According to MS-PBEl, a neutral K interstitial (K_i) in KLiHgF6 (P312, trigonal) (supercell of 27 atoms) (remark: doubtful: the average over energy may be far from the value at the Fermi level itself, and can even change the other way) has a D(E) averaged from about 0.4 eV below to about 0.4 eV above EF of 0.574 states/eV per atom.
According to GGA-PBEsol, MnIr5Sn6 (P-62m, hexagonal) (closely spaced dopants) has a D(E) averaged from about 0.4 eV below to about 0.4 eV above EF of 0.558 states/eV per atom, a degree of spin polarisation around EF of -18.21 %, a M_tot per cell of 5.704 Bohr magnetons, a maximum local spin moment of 3.153 Bohr magnetons and a defect–defect interaction energy (negative if attractive) of 0.298 eV.
At the HSE level, a neutral vacant W site (VW) in Zr2WTi2C5 (R3m, rhombohedral) (supercell of 40 atoms) shows a D(E) averaged from about 0.4 eV below to about 0.4 eV above EF of 0.165 states/eV per atom.
According to r2SCAN-L, W at the Si position (WSi) in hexagonal Nb5Si3 (with 16.7% tungsten) has a D(E) averaged from about 0.4 eV below to about 0.4 eV above EF of 0.771 states/eV per atom.